Computed values

crystal & symmetry & system & theory & remark & formation energy per atom [eV atom⁻¹] \\
\hline
monoclinic ordered SnS1.5Se0.5 & Cm, No. 8 & sheet, 1 layer & DFT-LDA & doubtful: it includes the strain energy of another functional's geometry & -0.42 \\
monoclinic ordered BePbP0.5As1.5 & C2, No. 5 & - & DFT (PBEsol) & - & 0.00 \\
Ca5Ir3S6O6 & P-62m & - & SevenNet-l3i5 (machine-learned potential) & - & -1.23 \\
Pb2CdHgSn4Se8 & P2/m & - & r2SCAN meta-GGA & - & -0.45 \\
monoclinic Mn3NaO6 & C2/m, No. 12 & - & r2SCAN meta-GGA & - & -2.04 \\
Cu2Sn3 & R-3c & - & r2SCAN meta-GGA & - & 0.11 \\
monoclinic ordered W0.6Mo0.4S1.4Se0.6 & Cm, No. 8 & - & vdW-DF3-opt2 & doubtful: it includes the strain energy of another functional's geometry & -0.89 \\
monoclinic Sn2Ca2TeSeO12 & C2, No. 5 & - & DFT (PBEsol) & - & -1.77 \\
hexagonal TlYMg & P-62m, No. 189 & - & SevenNet-0 (machine-learned potential) & - & -0.35 \\
monoclinic RuCoP2 & P2_1/m, No. 11 & - & DFT (PBEsol) & - & -0.67 \\
tetragonal HfScN2 & P4/mmm, No. 123 & - & r2SCAN+D3(BJ)+SOC & doubtful: it includes the strain energy of another functional's geometry & -2.20 \\
monoclinic WTi4 & P2_1/m, No. 11 & - & TM & doubtful: it includes the strain energy of another functional's geometry & 0.06 \\
Mo5B2As & I4/mcm & - & HSE06 hybrid DFT & - & -0.32 \\
tetragonal PdLaMgSi2 & I-4m2, No. 119 & - & DFT (PBEsol) & - & -0.80 \\
monoclinic Ag2CuFr3Sb2 & C2/m, No. 12 & - & HSE06 hybrid DFT & - & -0.33 \\
monoclinic Pb2SeO4F2 & C2/c, No. 15 & - & TM & doubtful: it includes the strain energy of another functional's geometry & -1.51 \\
hexagonal In3Ti2Hf3 & P6_3/mcm, No. 193 & - & PET-MAD-S 1.6 (machine-learned potential) & - & -0.24 \\
hexagonal TiGe2 & P6_222, No. 180 & - & r2SCAN-L & doubtful: it includes the strain energy of another functional's geometry & -0.32 \\
monoclinic SnGe3Si9C & Cm, No. 8 & - & BEEF-vdW & doubtful: it includes the strain energy of another functional's geometry & 0.18 \\
monoclinic Au2Ba8P & C2/m, No. 12 & - & DFT (PBEsol) & - & -0.44 \\
orthorhombic ScGa5N6 & Pmm2, No. 25 & - & DFT (PBEsol) & - & -0.76 \\
tetragonal Pd2Fe3 & P4/mmm, No. 123 & - & DFT (PBEsol) & - & 0.01 \\
Cs2AgAuTe2 & P-6m2 & - & r2SCAN meta-GGA & - & -0.79 \\
trigonal NbTa2SiC4 & P3m1, No. 156 & - & PET-MAD-S 1.6 (machine-learned potential) & - & -0.10 \\